Simulation summary

| Compound | Space group | Case | Method | Calculated smallest direct gap [eV] |
|---|---|---|---|---|
| RuOsTe4 | P2/m | (110) surface, 12.8 Å film | DFT-HSE06 | 1.117 |